Simulation summary

r²SCAN+rVV10 run on bare C54-TiSi2(001), full inhibitor layer of butylphosphonic acid (bound by BuPO3H2 → PC4H10O3* + H*), 1.57 nm² cell, 3.8 molecules per nm² (remark: sensitive to the site; the slab has a lower form) finished: diameter of the widest opening once the most weakly held molecule is removed = 1.3 Å